Calculated properties

At the DD-PBE0 + transition-state theory with r2SCAN prefactors level, oxygen vacancy in amorphous indium–zinc oxide (In:Zn atomic ratio 5:1) (174-atom model no. 5) (remark: a learned potential made the glass; not checked against measurements; corrected for the glass's own relaxation) shows an activation energy of the defect's diffusivity (charge +2, 100 to 400 °C) of 0.91 eV and a log10 of the diffusivity's Arrhenius prefactor in cm²/s (charge +2, 100 to 400 °C) of -2.6. According to r2SCAN + transition-state theory, a-In-Ga-O (In:Ga = 1:5) containing an H_i defect (180-atom model no. 6) (remark: a learned potential made the glass; the activation energy is too high, to judge by measurements) has an activation energy of the defect's diffusivity (charge +1, 100 to 400 °C) of 1.58 eV and a log10 of the diffusivity's Arrhenius prefactor in cm²/s (charge +1, 100 to 400 °C) of -1.4. At the HSE06 + transition-state theory with r2SCAN prefactors level, amorphous Ga<sub>2</sub>O<sub>3</sub> containing an H_i defect (180-atom model no. 3) (remark: a learned potential made the glass; the activation energy is too high, to judge by measurements) shows an activation energy of the defect's diffusivity (charge +1, 100 to 400 °C) of 1.25 eV and a log10 of the diffusivity's Arrhenius prefactor in cm²/s (charge +1, 100 to 400 °C) of -1.3. At the HISS + transition-state theory with r2SCAN prefactors level, a-Ga-Zn-O (Ga:Zn = 2:1) containing an H_i defect (168-atom model no. 2) (remark: a learned potential made the glass; the activation energy is too high, to judge by measurements) shows an activation energy of the defect's diffusivity (charge +1, 100 to 400 °C) of 1.07 eV and a log10 of the diffusivity's Arrhenius prefactor in cm²/s (charge +1, 100 to 400 °C) of -2.2. According to HSE06 + transition-state theory with r2SCAN prefactors, a-InGaZnO<sub>4</sub> containing one V_O (cooling rate = 270 K/ps) (168-atom model no. 4) (remark: a learned potential made the glass; not checked against measurements; corrected for the glass's own relaxation) has an activation energy of the defect's diffusivity (charge +2, 100 to 400 °C) of 1.80 eV and a log10 of the diffusivity's Arrhenius prefactor in cm²/s (charge +2, 100 to 400 °C) of -1.5. According to DD-PBE0 + transition-state theory with r2SCAN prefactors, a-In-Zn-O (In:Zn = 1:3) containing an H_i defect (153-atom model no. 6) (remark: a learned potential made the glass; the activation energy is too high, to judge by measurements) has an activation energy of the defect's diffusivity (charge +1, 100 to 400 °C) of 1.52 eV and a log10 of the diffusivity's Arrhenius prefactor in cm²/s (charge +1, 100 to 400 °C) of -1.3. According to HISS + transition-state theory with r2SCAN prefactors, amorphous indium gallium zinc oxide (In:Ga:Zn = 2:2:1 in atomic ratio) with interstitial hydrogen (168-atom model no. 6) (remark: a learned potential made the glass; the activation energy is too high, to judge by measurements; corrected for the glass's own relaxation) has an activation energy of the defect's diffusivity (charge +1, 100 to 400 °C) of 1.20 eV and a log10 of the diffusivity's Arrhenius prefactor in cm²/s (charge +1, 100 to 400 °C) of -1.8. According to DD-PBE0 + transition-state theory with r2SCAN prefactors, interstitial H in amorphous In-Ga oxide (In:Ga = 1:1) (180-atom sample no. 8) (remark: a learned potential made the glass; the activation energy is too high, to judge by measurements) has an activation energy of the defect's diffusivity (charge +1, 100 to 400 °C) of 1.57 eV and a log10 of the diffusivity's Arrhenius prefactor in cm²/s (charge +1, 100 to 400 °C) of -0.5. According to HSE06 (relaxed in HSE06) + transition-state theory with r2SCAN prefactors, an O vacancy in amorphous In-Zn oxide (In:Zn = 1:5) (150-atom sample no. 3) (remark: a learned potential made the glass; not checked against measurements; corrected for the glass's own relaxation; a lower path may be missing) has an activation energy of the defect's diffusivity (charge +2, 100 to 400 °C) of 1.17 eV and a log10 of the diffusivity's Arrhenius prefactor in cm²/s (charge +2, 100 to 400 °C) of -1.5. According to DD-PBE0 + transition-state theory with r2SCAN prefactors, amorphous indium gallium zinc oxide (In:Ga:Zn = 1:1:4 in atomic ratio) with interstitial hydrogen (156-atom model no. 3) (remark: a learned potential made the glass; the activation energy is too high, to judge by measurements) has an activation energy of the defect's diffusivity (charge +1, 100 to 400 °C) of 1.07 eV and a log10 of the diffusivity's Arrhenius prefactor in cm²/s (charge +1, 100 to 400 °C) of -1.9. According to DD-PBE0 + transition-state theory with r2SCAN prefactors, amorphous indium gallium zinc oxide (In:Ga:Zn = 4:2:3 in atomic ratio) with interstitial hydrogen (168-atom model no. 3) (remark: a learned potential made the glass; the activation energy is too high, to judge by measurements; corrected for the glass's own relaxation) has an activation energy of the defect's diffusivity (charge +1, 100 to 400 °C) of 1.34 eV and a log10 of the diffusivity's Arrhenius prefactor in cm²/s (charge +1, 100 to 400 °C) of -0.8. According to HISS + transition-state theory with r2SCAN prefactors, missing oxygen atom in amorphous In-Ga-Zn oxide with In, Ga and Zn in the atomic ratio 1:4:1 (174-atom model no. 1) (remark: a learned potential made the glass; not checked against measurements; corrected for the glass's own relaxation; a lower path may be missing) has an activation energy of the defect's diffusivity (charge +2, 100 to 400 °C) of 2.39 eV and a log10 of the diffusivity's Arrhenius prefactor in cm²/s (charge +2, 100 to 400 °C) of -3.2. At the HSE06 (relaxed in HSE06) + transition-state theory with r2SCAN prefactors level, amorphous indium gallium zinc oxide (In:Ga:Zn = 1:2:1 in atomic ratio) with interstitial hydrogen (mean over samples) (remark: a learned potential made the glass; the activation energy is too high, to judge by measurements) shows an activation energy of the defect's diffusivity (charge +1, 100 to 400 °C) of 1.31 eV. According to HISS + transition-state theory with r2SCAN prefactors, a-In-Ga-O (In:Ga = 3:1) containing an H_i defect (180-atom model no. 2) (remark: a learned potential made the glass; the activation energy is too high, to judge by measurements) has an activation energy of the defect's diffusivity (charge +1, 100 to 400 °C) of 1.26 eV and a log10 of the diffusivity's Arrhenius prefactor in cm²/s (charge +1, 100 to 400 °C) of -1.4. According to HSE06 + transition-state theory with r2SCAN prefactors, V_O in a-In<sub>2</sub>O<sub>3</sub> (180-atom model no. 3) (remark: a learned potential made the glass; not checked against measurements) has an activation energy of the defect's diffusivity (charge +2, 100 to 400 °C) of 1.12 eV and a log10 of the diffusivity's Arrhenius prefactor in cm²/s (charge +2, 100 to 400 °C) of -2.1. According to HISS + transition-state theory with r2SCAN prefactors, a-In-Ga-O (In:Ga = 2:1) containing an H_i defect (180-atom model no. 5) (remark: a learned potential made the glass; the activation energy is too high, to judge by measurements; the highest saddle's energy is only estimated) has an activation energy of the defect's diffusivity (charge +1, 100 to 400 °C) of 1.30 eV and a log10 of the diffusivity's Arrhenius prefactor in cm²/s (charge +1, 100 to 400 °C) of -0.7. According to HSE06 (relaxed in HSE06) + transition-state theory with r2SCAN prefactors, missing oxygen atom in amorphous In-Ga-Zn oxide with In, Ga and Zn in the atomic ratio 2:1:2 (161-atom model no. 1) (remark: a learned potential made the glass; not checked against measurements; corrected for the glass's own relaxation) has an activation energy of the defect's diffusivity (charge +2, 100 to 400 °C) of 1.20 eV and a log10 of the diffusivity's Arrhenius prefactor in cm²/s (charge +2, 100 to 400 °C) of -2.3. According to r2SCAN + transition-state theory, oxygen vacancy in amorphous indium–zinc oxide (In:Zn atomic ratio 1:2) (156-atom model no. 7) (remark: a learned potential made the glass; not checked against measurements) has an activation energy of the defect's diffusivity (charge +2, 100 to 400 °C) of 0.95 eV and a log10 of the diffusivity's Arrhenius prefactor in cm²/s (charge +2, 100 to 400 °C) of -1.6. At the DD-PBE0 + transition-state theory with r2SCAN prefactors level, interstitial H in amorphous In-Ga-Zn oxide (In:Ga:Zn = 2:1:1) (171-atom sample no. 5) (remark: a learned potential made the glass; the activation energy is too high, to judge by measurements) shows an activation energy of the defect's diffusivity (charge +1, 100 to 400 °C) of 1.57 eV and a log10 of the diffusivity's Arrhenius prefactor in cm²/s (charge +1, 100 to 400 °C) of -1.3. At the DD-PBE0 + transition-state theory with r2SCAN prefactors level, amorphous indium gallium zinc oxide (In:Ga:Zn = 3:2:1 in atomic ratio) with interstitial hydrogen (174-atom model no. 1) (remark: a learned potential made the glass; the activation energy is too high, to judge by measurements) shows an activation energy of the defect's diffusivity (charge +1, 100 to 400 °C) of 1.24 eV and a log10 of the diffusivity's Arrhenius prefactor in cm²/s (charge +1, 100 to 400 °C) of -1.4. According to r2SCAN + transition-state theory, interstitial H in amorphous Ga-Zn oxide (Ga:Zn = 1:2) (156-atom sample no. 7) (remark: a learned potential made the glass; the activation energy is too high, to judge by measurements) has an activation energy of the defect's diffusivity (charge +1, 100 to 400 °C) of 1.39 eV and a log10 of the diffusivity's Arrhenius prefactor in cm²/s (charge +1, 100 to 400 °C) of -1.0. At the HISS + transition-state theory with r2SCAN prefactors level, missing oxygen atom in amorphous In-Ga-Zn oxide with In, Ga and Zn in the atomic ratio 2:3:1 (174-atom model no. 7) (remark: a learned potential made the glass; not checked against measurements; a lower path may be missing) shows an activation energy of the defect's diffusivity (charge +2, 100 to 400 °C) of 1.64 eV and a log10 of the diffusivity's Arrhenius prefactor in cm²/s (charge +2, 100 to 400 °C) of -1.5. At the HSE06 + transition-state theory with r2SCAN prefactors level, missing oxygen atom in amorphous In-Ga-Zn oxide with In, Ga and Zn in the atomic ratio 1:3:2 (168-atom model no. 3) (remark: a learned potential made the glass; not checked against measurements) shows an activation energy of the defect's diffusivity (charge +2, 100 to 400 °C) of 1.25 eV and a log10 of the diffusivity's Arrhenius prefactor in cm²/s (charge +2, 100 to 400 °C) of -1.9. At the r2SCAN + transition-state theory level, oxygen vacancy in amorphous gallium–zinc oxide (Ga:Zn atomic ratio 5:1) (174-atom model no. 7) (remark: a learned potential made the glass; not checked against measurements) shows an activation energy of the defect's diffusivity (charge +2, 100 to 400 °C) of 1.36 eV and a log10 of the diffusivity's Arrhenius prefactor in cm²/s (charge +2, 100 to 400 °C) of -1.7.